crystal; symmetry; system; functional; result
GdRhBr₆; C2, #5; -; r2SCAN+rVV10; "nearest neighbours (Rh–Br) 2.51 Å; nearest neighbours (Gd–Br) 2.81 Å"
LaNb₂Ga₂; I4/mmm, #139; -; r2SCAN; "elastic constant (C11) 120 GPa; elastic constant (C12) 103 GPa; elastic constant (C13) 80.6 GPa; elastic constant (C33) 171 GPa; elastic constant (C44) 70.0 GPa; elastic constant (C66) 40.1 GPa"
KLuPo2; R-3m; -; r2SCAN+rVV10; "electron density of states mass 1.4 m_e; effective density of conduction states at 300 K 4.3e+19 per cm³; distance to the next conduction band 1.40 eV; hole mass 0.42 m_e; hole density of states mass 0.84 m_e; effective density of valence states at 300 K 1.9e+19 per cm³"
La2GaAl; P4/mmm; -; r2SCAN; "quadrupole coupling size (Ga) 0.408 MHz; highest NQR line (Ga) 0.204 MHz; field gradient Vzz (Al) -0.09 ×10²¹ V/m²; field gradient's asymmetry (Al) 0.00; quadrupole coupling size (Al) 0.311 MHz; highest NQR line (Al) 0.093 MHz"
Y₂Au₂Zn₃; C2/m, #12; -; r2SCAN; "mean Bader charge (Y) 1.72 e; mean Bader charge (Au) -1.52 e; mean Bader charge (Zn) -0.13 e"
SrAu₂(NH₃)₂; C2/m, #12; -; r2SCAN+rVV10; volume 13 Å³/atom
FeCuAl₂; P4/mmm, #123; -; r2SCAN; "nearest neighbours (Fe–Al) 2.47 Å; nearest neighbours (Cu–Al) 2.58 Å"
EuGaTeO₆; P3̄1c, #163; -; r2SCAN shifted to the HSE06 gap; "refractive index at long wavelengths 1.88; electronic permittivity 3.53; refractive index at 589 nm 1.93; birefringence at long wavelengths 0.027; birefringence at 589 nm 0.043; Abbe number 19"
SrZnCl₄; I4₁/a, #88; -; GW (G0W0@r2SCAN); "theoretical least direct gap 7.55 eV; quasiparticle weight at valence top 0.80; quasiparticle weight at conduction bottom 0.85; theoretical band gap with spin-orbit coupling 7.52 eV; theoretical least direct gap with spin-orbit coupling 7.52 eV"
SrPd2Zn; R-3m; -; r2SCAN; "nearest neighbours (Pd–Zn) 2.59 Å; nearest neighbours (Sr–Pd) 3.08 Å"
Zr3Pd4Bi2Sb2; I-42m; -; r2SCAN; "mean Bader basin volume (Zr) 15.4 Å³; mean Bader basin volume (Pd) 23.1 Å³; mean Bader basin volume (Bi) 32.4 Å³; mean Bader basin volume (Sb) 28.3 Å³"
Y₂MnC₂; C2/m, #12; -; r2SCAN; resistivity times mean free path along worst axis 55.1 ×10⁻¹⁶ Ω m²
V2ICl5; P1; -; r2SCAN+U+rVV10; "nearest neighbours (V–Cl) 2.35 Å; nearest neighbours (V–I) 2.70 Å"
V₈MoCr₂; C2/m, #12; -; r2SCAN; largest spin moment within a sphere 1.35 μB
V₃MnFe; C2/m, #12; -; r2SCAN; magnetic moment 0.1 μB/atom
MoPd₁₂In₃; P4/mmm, #123; -; r2SCAN; "magnetisation 0.033 T; spin polarisation at Fermi level 20 %"
C₆H₄AgNO₂; P2₁/c, #14; -; r2SCAN+rVV10; "electron mass (along b) 1.7 m_e; electron mass (along a) 2.2 m_e; electron mass (normal to the ab plane) 18 m_e"
RuRhP; Pnma, #62; 99Ru Mössbauer spectroscopy; r2SCAN; "isomer shift against Ru metal (Ru) -0.38 mm/s; quadrupole coupling (Ru) -0.18 mm/s; field gradient Vzz (Ru) -2.28 ×10²¹ V/m²; field gradient's asymmetry (Ru) 0.76"
Ca₂Au₂In; P4/mbm, #127; -; r2SCAN; volume 24 Å³/atom
C₂₀H₄₄N₄NiO₄P₂S₄; P1̄, #2; -; r2SCAN+rVV10 shifted to the HSE06 gap; "onset of direct absorption at 1 per μm 5.02 eV; theoretical onset above band gap 1.17 eV; onset of direct absorption at 10 per μm 5.07 eV; direct absorption at 589 nm 0.00 per μm; efficiency of an ideal solar cell 0.5 μm thick by direct absorption 0.0 %"
KSrVCl₆; P3̄1c, #163; -; r2SCAN+U+rVV10; "hole mass (in the ab plane) 16 m_e; hole mass (along c) 38 m_e"
FrLiI₂; P4/nmm, #129; -; r2SCAN+rVV10 shifted to the HSE06 gap; "refractive index at long wavelengths 1.84; electronic permittivity 3.38; refractive index at 589 nm 1.88; birefringence at long wavelengths 0.016; birefringence at 589 nm 0.019; Abbe number 27"
Y₄Ir₃Ga; Pmm2, #25; -; r2SCAN; "width of hyperbolic range 0.00 eV; mean interband ε2 from 800 to 2500 nm 44"
Hf₃Rh₄Cu; Pmmm, #47; -; r2SCAN; "permittivity at 633 nm (ε1) 11; permittivity at 633 nm (ε2) 21"